Calculated properties

Calculations on MgNi2In [P63/mmc] with HSE03 (remark: doubtful) yield a DOS within ~0.2 eV of E_F of 0.512 states/eV per atom.